Q: What does DFT (LDA) give for Zn$_{2}$Cd$_{2}$STe$_{2}$Se (space group Pm) (remark: doubtful: it includes the strain energy of another functional's geometry)?
A: The ΔE$_{mix}$ vs. Amm2 Cd$_{2}$Zn$_{2}$STe$_{3}$ and Amm2 Cd$_{2}$Zn$_{2}$SSe$_{3}$ is 14.34 meV/atom.